Calculated properties

PBEsol predicts that monoclinic NaFeO2 in C2/m, #12 has a mean Fe-site bond distance (CN = 4) of 2.002 angstrom. r2SCAN+D3(BJ) predicts that monoclinic FeO4 in C2/c, #15 has a mean Fe-site bond distance (CN = 4) of 1.592 angstrom.